First-principles data

Crystal & System & Theory & Remark & Work function φ [eV] \\
\hline
Hf$_2$SSe$_2$Te & isolated sheet & DFT (LDA) & doubtful & 5.09 \\
MoTaSe$_4$ & isolated sheet & rev-vdW-DF2 & - & 5.59 \\
ZrSnSSe3 & sheet & DFT-PBE & - & 5.91 \\
Zr$_2$TaNbS$_4$Se$_4$ & isolated sheet & rev-vdW-DF2 & doubtful & 5.50 \\
SnSb$_2$Se$_2$Te$_2$ & isolated sheet, uniaxially strained by +3.2% along a shortest lattice vector & DFT (LDA) & doubtful & 4.89 \\
NbCoTe$_2$ & isolated sheet, -1% in-plane biaxial strain & DFT-PBEsol & - & 4.37 \\
InSbTe$_3$ & isolated sheet & DFT (LDA) & doubtful & 5.28 \\
Nb2S3Se & sheet & r²SCAN+rVV10 & - & 6.06 \\
GaAs & isolated sheet & RPBE & doubtful & 5.07 \\
MoReSe$_3$S & isolated sheet, uniaxially strained by +1.2% along a shortest lattice vector & DFT (LDA) & - & 4.45 \\
GeSc$_2$S$_2$Te$_2$ & isolated sheet, +2% in-plane biaxial strain & DFT-PBEsol & doubtful & 5.32 \\
Hf$_4$S$_3$Te$_3$Se$_2$ & isolated sheet, -1% in-plane biaxial strain & DFT-PBEsol & - & 5.03 \\